Computed values

We ran PET-OMat-S (machine-learned potential) on tetragonal Ru6AlSi [P4/mmm, tetragonal] and found that its ΔH_f is 0.02 eV per atom.
We ran HISS on monoclinic Hf4Co3Au [Pm, monoclinic] (fixed Hf4Pt3Au cell) and found that its calculated bandgap energy is 0.00 eV.